Computed values

B2 Cd5 O10 Pb1(110) slab (Pnma)
functional: r2SCAN meta-GGA
ionization energy: 5.99 eV

beta-zinc phosphate(100) slab (P2₁/c)
functional: r2SCAN meta-GGA
ionization energy: 7.33 eV

LaY3Hf2Ta2N10 (Pm), (010) surface
functional: r2SCAN meta-GGA
ionization energy: 3.57 eV

Ba1 Sc2 Te4(111) slab (P2/m)
functional: r2SCAN meta-GGA
ionization energy: 4.78 eV

silver molybdate(001) slab (Fddd)
functional: r2SCAN meta-GGA
ionization energy: 6.09 eV

Pb1 S2 Sr1(101̄4) slab (R3̄m)
functional: r²SCAN+rVV10
ionization energy: 4.50 eV

Rb2VSe3 (Fmmm), (111) surface
functional: r²SCAN+rVV10
ionization energy: 4.12 eV

Gd3 O4(0001) slab (P3̄m1)
functional: r2SCAN meta-GGA
ionization energy: 4.11 eV

NaCd2ScHf2S8 (P2221), (100) surface
functional: r²SCAN+rVV10
ionization energy: 5.59 eV

Al1 B1 N1 P1(112̄0) slab (R3m)
functional: r²SCAN+rVV10
ionization energy: 5.16 eV

lithium strontium orthosilicate(101̄0) slab (P3₁21)
functional: r2SCAN meta-GGA
ionization energy: 4.49 eV

spinel zinc gallate(100) slab (Fd3̄m)
functional: r2SCAN meta-GGA
ionization energy: 6.34 eV